Hf₃ZrSe₈ (P4̄m2) (at 12 GPa) was studied in PET-MAD-S 1.6 (machine-learned potential), where its volume equals 21.6 Å³ per atom.